Simulation summary

formula  case  method  remark  length of the new Si-H bond in the product [Å]
H-terminated Si(111) (one H per surface Si atom)  etch step (*Si)SiHF2 + HCl(g) → *SiH + SiHClF2(g) (HCl breaking the last Si-Si back bond), 1.15 nm² cell  r2SCAN+rVV10  -  1.50
(2×1)-reconstructed Si₀.₅Ge₀.₅(100) surface with each dimer atom terminated by one hydrogen atom  etch step (*Ge)(*GeH)(*Si)SiH + H(g) → (*GeH)(*Si)SiH2 + *Ge• (H• breaking the Si-Ge back bond, from the Si side), at a site with one Si that starts bonded to H at 1.49, Si at 2.36, Ge at 2.40 and Ge at 2.45 Å, whose 2.40 Å bond breaks, 1.22 nm² cell  r2SCAN+rVV10  one random arrangement of the alloy  1.50